DFT results

| compound | space group | case | theory | remark | result |
|---|---|---|---|---|---|
| Hg2Mg3S4Se | I-4m2 | - | DFT (r2SCAN) | without LO-TO splitting | highest zone-center phonon 371 cm⁻¹ |
| Cs2CuAuCl2Br4 | I4/mmm | uniaxial [100] strain of -1% | TASK | doubtful | electron effective mass 0.39 electron masses |
| HfNb6C2N5 | Imm2 | - | hybrid DFT (HSE06) | - | density of states within about 0.4 eV of the Fermi level 0.328 states/eV per atom |
| HfZr2CoNi2Al3 | Amm2 | -1% biaxial strain in the (001) plane | r²SCAN+SOC | - | density of states within about 0.2 eV of the Fermi level 0.609 states/eV per atom; energy relative to the unstrained cell 2.366 meV/atom; mean in-plane stress, positive in tension -2.355 GPa |
| Zr2BiN | P63/mmc | - | AM05 | - | density of states within about 0.2 eV of the Fermi level 0.475 states/eV per atom |
| TaNbNi2Si2 | Pmn21 | under 8 GPa | DFT (r2SCAN) | - | volume 12.9 Å³ per atom |
| NbWMoS6 | P3m1 | uniaxial [11-20] strain of -3% | MS-B86bl | - | density of states within about 0.2 eV of the Fermi level 0.278 states/eV per atom |
| Ag5Au2 | I4/mmm | -2% biaxial strain in the (100) plane | SevenNet-l3i5 (machine-learned potential) | - | energy relative to the unstrained cell 4.807 meV/atom; mean in-plane stress, positive in tension -2.092 GPa |
| Al3N2As | I-4m2 | -1.5% biaxial strain in the (001) plane | DFT (r2SCAN) | - | volume 13.6 Å³ per atom |
| AuAg2Te2 | C2/m | +1.2% biaxial strain in the (010) plane | hybrid DFT (HSE06) | - | calculated band gap 0.00 eV |
| Ag5Au3 | P2/m | - | EAM (force field) | - | shear modulus (Hill average) 32.32 GPa; Young's modulus (Hill average) 88.70 GPa; Poisson's ratio (Hill average) 0.372; longitudinal speed of sound in a polycrystal 3.380 km/s; transverse speed of sound in a polycrystal 1.524 km/s; elastic Debye temperature 199.6 K |
| Ta4Rh5P5 | I-4 | under 4 GPa | DFT-PBEsol | - | electron effective mass 0.51 electron masses |
| YIn2Ga2P5 | Immm | - | DFT (r2SCAN) | - | formation energy -0.32 eV per atom |
| Ti2WMoC4 | C2/m | - | DFT (r2SCAN) | - | density 8.635 g/cm³; mean distance to the nearest neighbour 2.161 Å; lattice constant a 10.22 Å; lattice constant b 3.056 Å; lattice constant c 5.296 Å; β of the conventional cell 99.93 ° |
| Zr3SSe5 | Cm | - | rev-vdW-DF2 | - | volume 24.7 Å³ per atom |
| C4H5N3Se | P-1 | - | r²SCAN+D3(BJ) | - | volume 10.8 Å³ per atom |
| SrCaMgH6 | P3m1 | - | WC | - | volume 11.0 Å³ per atom |
| Mn3Ge | Pm-3m | uniaxial [001] strain of -1.5% | DFT-PBEsol | - | orbital moment of the most magnetic element 0.015 μB; energy relative to the unstrained cell 0.449 meV/atom; uniaxial stress, positive in tension -0.825 GPa |
| SrC4O4 (strontium squarate) | I41/amd | - | DFT-PBEsol | - | electron effective mass 2.81 electron masses |
| CaIrAu | Imma | - | hybrid DFT (HSE06) | - | volume 19.4 Å³ per atom |
| Mg2MoO5 | Cmcm | - | PET-OMat-S (machine-learned potential) | without LO-TO splitting | highest zone-center phonon 807 cm⁻¹ |
| MnFe8Pd2Ni | Pmm2 | uniaxial [001] strain of -1.2% | DFT (r2SCAN) | - | magnetic moment 2.25 μB per atom |
| BaMoSe3 | Pm-3m | - | DFT-PBEsol | - | lowest optical phonon at the zone centre (negative if imaginary) -57.78 cm⁻¹ |
| PdS (palladium(II) sulfide) | P63/mmc | +1% biaxial strain parallel to (0001) | DFT (LDA) | doubtful | mean Fermi velocity 3.725 10⁵ m/s |